We ran r2SCAN on the neutral Te vacancy in Sb₃AsTe₃ [R-3m] and found that its change in total supercell magnetisation on introducing a vacancy is 0.00 Bohr magnetons.

We ran r²SCAN+U on the (201) surface plane of ludwigite-type Ni₂AlO₅B and found that its VBM depth below vacuum is 5.54 eV.

When the (10-10) surface of Sm3TaO4Br6 [P63/m] is calculated with r²SCAN+rVV10 (remark: 4f levels left out), the ionisation energy I at the semilocal level is 7.86 eV and the electron affinity (semilocal DFT) is 4.73 eV.

We ran r2SCAN on the (211) surface plane of Ni-Pd compound NiPd₃ [Pm-3m] and found that its surface formation energy is 1.71 J m-2.

We ran r2SCAN on a dilute Os solute in Ta4Nb2C5 [C2/m] and found that its dissolution energy of osmium is 2.52 eV, its dissolution energy of osmium at saturation is 2.52 eV and its Os solute misfit volume ΔV is -2.5 Å^3.

When copper magnesium gallium telluride (CuMgGaTe₃) [Cm] is calculated with DD-RSH-CAM with spin-orbit coupling, the computed bandgap is 1.41 eV.

When zinc indium tin phosphide (ZnIn₂SnP₄) [I-4] is calculated with r2SCAN, the mean specific surface energy of the Wulff polyhedron is 0.81 J m-2, the percentage of total facet area from the dominant form in the equilibrium morphology is 49 %, the Wulff shape flatness is 1.01, the elongation of the equilibrium morphology is 1, the Wulff crystal sphericity is 0.95 and the formation energy ΔE_f for a 5 nm crystallite is -0.166 eV/atom.

We ran r2SCAN on Mn5Ni [Amm2] and found that its E_f is -0.07 eV/atom.

When the (100) surface plane of calcium nickel germanide (CaNiGe) [P4/nmm] (slab: large) is calculated with RPBE, the ΔE_Cl (RPBE) is -2.21 eV, the ΔE_OH* (RPBE) is -1.62 eV and the relative adsorption energy E_ad(Cl) − E_ad(OH) at the RPBE level is -0.589 eV.

When Ga₂BaSiSe₆ [P1] is calculated with r2SCAN, the magnetization M is 0.00 Bohr magnetons per atom.

When manganese palladium germanide (MnPd₇Ge₂) [I4/mmm] is calculated with r2SCAN, the largest atomic magnetic moment is 4.27 Bohr magnetons, the spontaneous magnetization is 0.00 T, the absolute DOS spin polarization at E_F is 0.00 % and the FM stabilisation energy against the most favourable competing order is -25 meV per magnetic atom.

When the (11-23) surface plane of manganese cobalt silicide (Mn₃CoSi₄) [R3] is calculated with r2SCAN, the surface formation energy is 1.82 J m-2.

When iron cobalt boride (FeCo₂B) [Pnma] is calculated with r2SCAN, the average energy of a set of vacancies is 1.31 eV.

When PtC₂O₄N₃H₈Cl₂ [P-1] is calculated with r²SCAN+rVV10, the compression modulus is 13 GPa.

We ran r²SCAN+rVV10 on scandium carbide (Sc₃C) [P-3m1] (remark: the magnetic order is undecided) and found that its magnetization M is 0.13 Bohr magnetons per atom.

When chalcopyrite CuGaSe2 [I-42d] is calculated with r2SCAN, the crystallographic density D_x is 5.53 g/cm^3, the signed distance to the hull of all other phases (positive above) is -42 meV/atom and the cohesive energy per atom is 3.52 eV/atom. When it is measured, the density is 5.56 g/cm³ (chalcopyrite) and the cohesive energy is 3.456 eV per atom (mass spectrometry).